First-principles data

KTi4C2O3 (space group #194), element: K by PBEsol, harmonic → lowest Γ-point optical phonon frequency (PBEsol, negative if imaginary) 46 cm⁻¹, GGA-PBEsol frequency of the top Gamma-point phonon excluding the LO shift 686 cm⁻¹, min ωph(q) over cell-doubling q (PBEsol, < 0 if imaginary) 27 cm⁻¹, PBEsol frequency of the most unstable phonon mode (negative, or 0 if no mode is unstable) 0 cm⁻¹, highest phonon frequency calculated with PBEsol 699 cm⁻¹, average phonon frequency (PBEsol) 375 cm⁻¹
NaVF6 (space group #225) by PBEsol, harmonic → lowest Γ-point optical phonon frequency (PBEsol, negative if imaginary) 13 cm⁻¹, GGA-PBEsol frequency of the top Gamma-point phonon excluding the LO shift 670 cm⁻¹, min ωph(q) over cell-doubling q (PBEsol, < 0 if imaginary) 14 cm⁻¹, PBEsol frequency of the most unstable phonon mode (negative, or 0 if no mode is unstable) 0 cm⁻¹, highest phonon frequency calculated with PBEsol 745 cm⁻¹, average phonon frequency (PBEsol) 289 cm⁻¹
Ba3SnO4(O2) (space group #65) by PBEsol, harmonic → lowest Γ-point optical phonon frequency (PBEsol, negative if imaginary) -31 cm⁻¹, GGA-PBEsol frequency of the top Gamma-point phonon excluding the LO shift 989 cm⁻¹, min ωph(q) over cell-doubling q (PBEsol, < 0 if imaginary) -47 cm⁻¹, PBEsol frequency of the most unstable phonon mode (negative, or 0 if no mode is unstable) -47 cm⁻¹, highest phonon frequency calculated with PBEsol 1000 cm⁻¹
Ra2AcSbO6 (space group R-3) by PBEsol, harmonic → lowest Γ-point optical phonon frequency (PBEsol, negative if imaginary) 32 cm⁻¹, GGA-PBEsol frequency of the top Gamma-point phonon excluding the LO shift 686 cm⁻¹, min ωph(q) over cell-doubling q (PBEsol, < 0 if imaginary) 40 cm⁻¹, PBEsol frequency of the most unstable phonon mode (negative, or 0 if no mode is unstable) 0 cm⁻¹, highest phonon frequency calculated with PBEsol 686 cm⁻¹, average phonon frequency (PBEsol) 256 cm⁻¹
Ho6IrAu2 (space group P-62m) by PBEsol, harmonic → lowest Γ-point optical phonon frequency (PBEsol, negative if imaginary) 43 cm⁻¹, GGA-PBEsol frequency of the top Gamma-point phonon excluding the LO shift 153 cm⁻¹, min ωph(q) over cell-doubling q (PBEsol, < 0 if imaginary) 5 cm⁻¹, highest phonon frequency calculated with PBEsol 153 cm⁻¹
CaZn2 (space group #227) by PBEsol, harmonic → lowest Γ-point optical phonon frequency (PBEsol, negative if imaginary) 110 cm⁻¹, GGA-PBEsol frequency of the top Gamma-point phonon excluding the LO shift 200 cm⁻¹, min ωph(q) over cell-doubling q (PBEsol, < 0 if imaginary) 77 cm⁻¹, PBEsol frequency of the most unstable phonon mode (negative, or 0 if no mode is unstable) 0 cm⁻¹, highest phonon frequency calculated with PBEsol 211 cm⁻¹, average phonon frequency (PBEsol) 129 cm⁻¹
CsPb2InO6 (space group #12) by PBEsol, harmonic → lowest Γ-point optical phonon frequency (PBEsol, negative if imaginary) 29 cm⁻¹, GGA-PBEsol frequency of the top Gamma-point phonon excluding the LO shift 475 cm⁻¹, min ωph(q) over cell-doubling q (PBEsol, < 0 if imaginary) 14 cm⁻¹, PBEsol frequency of the most unstable phonon mode (negative, or 0 if no mode is unstable) 0 cm⁻¹, highest phonon frequency calculated with PBEsol 499 cm⁻¹, average phonon frequency (PBEsol) 275 cm⁻¹
Sr2Cu2O5 (space group #51) by PBEsol, harmonic → lowest Γ-point optical phonon frequency (PBEsol, negative if imaginary) 35 cm⁻¹, GGA-PBEsol frequency of the top Gamma-point phonon excluding the LO shift 689 cm⁻¹, min ωph(q) over cell-doubling q (PBEsol, < 0 if imaginary) -72 cm⁻¹, PBEsol frequency of the most unstable phonon mode (negative, or 0 if no mode is unstable) -72 cm⁻¹, highest phonon frequency calculated with PBEsol 689 cm⁻¹
Cs2K2AuBi (space group P-6m2) by PBEsol, harmonic → lowest Γ-point optical phonon frequency (PBEsol, negative if imaginary) 22 cm⁻¹, GGA-PBEsol frequency of the top Gamma-point phonon excluding the LO shift 127 cm⁻¹, min ωph(q) over cell-doubling q (PBEsol, < 0 if imaginary) -18 cm⁻¹, PBEsol frequency of the most unstable phonon mode (negative, or 0 if no mode is unstable) -18 cm⁻¹, highest phonon frequency calculated with PBEsol 130 cm⁻¹
Lu2ZrO4(SeO4) (space group I-4) by PBEsol, harmonic → lowest Γ-point optical phonon frequency (PBEsol, negative if imaginary) 117 cm⁻¹, GGA-PBEsol frequency of the top Gamma-point phonon excluding the LO shift 771 cm⁻¹, min ωph(q) over cell-doubling q (PBEsol, < 0 if imaginary) 63 cm⁻¹, PBEsol frequency of the most unstable phonon mode (negative, or 0 if no mode is unstable) 0 cm⁻¹, highest phonon frequency calculated with PBEsol 815 cm⁻¹, average phonon frequency (PBEsol) 361 cm⁻¹
TmPt4Hg (space group #216) by PBEsol, harmonic → lowest Γ-point optical phonon frequency (PBEsol, negative if imaginary) 8 cm⁻¹, GGA-PBEsol frequency of the top Gamma-point phonon excluding the LO shift 258 cm⁻¹, min ωph(q) over cell-doubling q (PBEsol, < 0 if imaginary) -16 cm⁻¹, PBEsol frequency of the most unstable phonon mode (negative, or 0 if no mode is unstable) -16 cm⁻¹, highest phonon frequency calculated with PBEsol 258 cm⁻¹
LiVO3 (space group Cmce) by PBEsol, harmonic → lowest Γ-point optical phonon frequency (PBEsol, negative if imaginary) 48 cm⁻¹, GGA-PBEsol frequency of the top Gamma-point phonon excluding the LO shift 1014 cm⁻¹, min ωph(q) over cell-doubling q (PBEsol, < 0 if imaginary) 28 cm⁻¹, PBEsol frequency of the most unstable phonon mode (negative, or 0 if no mode is unstable) 0 cm⁻¹, highest phonon frequency calculated with PBEsol 1065 cm⁻¹, average phonon frequency (PBEsol) 404 cm⁻¹
Ba2Eu2P2O (space group #139) by PBEsol, harmonic → lowest Γ-point optical phonon frequency (PBEsol, negative if imaginary) 57 cm⁻¹, GGA-PBEsol frequency of the top Gamma-point phonon excluding the LO shift 332 cm⁻¹, min ωph(q) over cell-doubling q (PBEsol, < 0 if imaginary) 17 cm⁻¹, PBEsol frequency of the most unstable phonon mode (negative, or 0 if no mode is unstable) 0 cm⁻¹, highest phonon frequency calculated with PBEsol 420 cm⁻¹, average phonon frequency (PBEsol) 143 cm⁻¹
Rb2Tl8S5 (space group #97) by PBEsol, harmonic → lowest Γ-point optical phonon frequency (PBEsol, negative if imaginary) 20 cm⁻¹, GGA-PBEsol frequency of the top Gamma-point phonon excluding the LO shift 181 cm⁻¹, min ωph(q) over cell-doubling q (PBEsol, < 0 if imaginary) -20 cm⁻¹, highest phonon frequency calculated with PBEsol 219 cm⁻¹
PbCdOCl2 (space group #12), element: Pb by PBEsol, harmonic → lowest Γ-point optical phonon frequency (PBEsol, negative if imaginary) 41 cm⁻¹, GGA-PBEsol frequency of the top Gamma-point phonon excluding the LO shift 467 cm⁻¹, min ωph(q) over cell-doubling q (PBEsol, < 0 if imaginary) 19 cm⁻¹, PBEsol frequency of the most unstable phonon mode (negative, or 0 if no mode is unstable) 0 cm⁻¹, highest phonon frequency calculated with PBEsol 498 cm⁻¹, average phonon frequency (PBEsol) 166 cm⁻¹
Zr5BeIn3 (space group P63/mcm), element: Be by PBEsol, harmonic → lowest Γ-point optical phonon frequency (PBEsol, negative if imaginary) 19 cm⁻¹, GGA-PBEsol frequency of the top Gamma-point phonon excluding the LO shift 471 cm⁻¹, min ωph(q) over cell-doubling q (PBEsol, < 0 if imaginary) 4 cm⁻¹, PBEsol frequency of the most unstable phonon mode (negative, or 0 if no mode is unstable) 0 cm⁻¹, highest phonon frequency calculated with PBEsol 473 cm⁻¹, average phonon frequency (PBEsol) 165 cm⁻¹